## In2PSb [P-4m2], at 3 GPa
HSEsol results
D(E) averaged from about 0.2 eV below to about 0.2 eV above EF: 0.333 states/eV per atom
mean carrier speed at the Fermi energy: 11.39 10⁵ m/s

## Pd2Au8InSn [P-1]
AM05 results
D(E) averaged from about 0.4 eV below to about 0.4 eV above EF: 0.316 states/eV per atom

## NbZrN2 [P-6m2], on the lattice of HfZrN2
hybrid DFT (HSE06) results
D(E) averaged from about 0.2 eV below to about 0.2 eV above EF: 0.417 states/eV per atom

## LiNbRhTl [F-43m]
DFT (r2SCAN) results
V/N: 16.1 Å³/atom